First-principles data

According to HSE, Al3Co4Si (P4/mmm, No. 123) (remark: doubtful; without LO-TO splitting) has a highest zone-center phonon of 388 cm⁻¹.
According to PET-OMat-S (machine-learned potential), ZnAl4As4S (R3m) (remark: without LO-TO splitting) has a highest zone-center phonon of 436 cm⁻¹.
According to r²SCAN, TlLiS (P3m1, No. 156) (+3.38% shear deformation between [0001] and [1-100]) (remark: without LO-TO splitting) has a highest zone-center phonon of 374 cm⁻¹.
According to r²SCAN, LiCsH4N2 (Pm, No. 6) (remark: without LO-TO splitting) has a highest zone-center phonon of 3509 cm⁻¹.